First-principles data

Within r²SCAN, Mg2SnSiN4 in I-4 (-4.5% biaxial strain in the (001) plane, other dimensions held) is found to have a static dielectric constant κ of 8.0.
Within GGA-PBEsol, Ti2N2S in Cmc21 (-2% uniaxial strain along [001]) is found to have a static dielectric constant κ of 15.3.